crystal  functional  remark  shortest Cl-Ti distance (adsorbate Cl, surface Ti) [Å]  shortest Si-Ti distance (adsorbate Si, surface Ti) [Å]  shortest Si_ads–Si_surf distance [Å]  shortest C-Ti distance (adsorbate C, surface Ti) [Å]  shortest C-Si distance (adsorbate C, surface Si) [Å]  Cl-Si bond length of the adsorbed species [Å]
CH(SiCl)CHCHCHCH ring adsorbed on Si/Ti-terminated Ti5Si3(0001)  rev-vdW-DF2  the program warned about an electronic state; some starts fell apart, so it may be short-lived  2.62  2.41  2.53  2.05  2.11  2.31